MgSnSr$_2$ (space group Fm-3m, cubic), (1 1 0) surface plane, film 14.2 angstroms in thickness by r2SCAN meta-GGA → calculated E$_{gap}$ 0.0 eV
RuSi$_2$V$_2$ (space group P4/mbm, tetragonal) by WC → calculated E$_{gap}$ 0.0 eV
LaNa$_2$STe$_3$Y (space group Pm, monoclinic) by HSE06 hybrid DFT → calculated E$_{gap}$ 1.9 eV
SrTlO2Br (space group P21/m), (010) surface, 8.7 Å film by HSE03 → calculated E$_{gap}$ 3.3 eV
BaS (space group F-43m, cubic) by DD-r²SCANH → calculated E$_{gap}$ 4.6 eV; vs measured: BaS (Fm-3m): band gap = 3.78 eV
CCuHf$_3$ (space group Cmcm, orthorhombic), (1 1 0) surface plane, film 9.5 angstroms in thickness by HSE12 → calculated E$_{gap}$ 0.0 eV
Co$_3$Ni (space group P-6m2, hexagonal) by AM05 → calculated E$_{gap}$ 0.0 eV
InSbSn (space group P3m1, trigonal), (11-20) surface plane, film 8.6 angstroms in thickness by r2SCAN meta-GGA → calculated E$_{gap}$ 0.0 eV
MoPt (space group Pmma), (110) surface, 5.8 Å film by HSE06 hybrid DFT → calculated E$_{gap}$ 0.0 eV
CaGe$_2$In$_2$ (space group P-3m1, trigonal), (11-20) surface plane, film 4.4 angstroms in thickness by HSE06 hybrid DFT → calculated E$_{gap}$ 0.7 eV
V, (0001) slab, approximately 11 Å thick, with Nb on the outermost V sites by HSE06 hybrid DFT → calculated E$_{gap}$ 0.0 eV
Se$_8$Ta$_3$W (space group Cm, monoclinic), ultrathin sheet, 1L by rMGGAC → calculated E$_{gap}$ 0.0 eV
Ba3LaO4 (space group C2/m) by HISS → calculated E$_{gap}$ 0.0 eV
Ba$_2$Cu$_2$O$_3$ (space group C2/m, monoclinic), (1 0 0) surface plane, film 19.4 angstroms in thickness by r2SCAN meta-GGA → calculated E$_{gap}$ 2.1 eV
Al$_2$Cs$_2$P$_2$S (space group C2/m, monoclinic), (0 1 0) surface plane, film 7.9 angstroms in thickness by HSE06 hybrid DFT → calculated E$_{gap}$ 2.4 eV
ordered Hg$_{0.25}$Zn$_{0.75}$S$_{0.25}$Te$_{0.75}$ (space group Amm2, orthorhombic) by mBEEF → calculated E$_{gap}$ 0.5 eV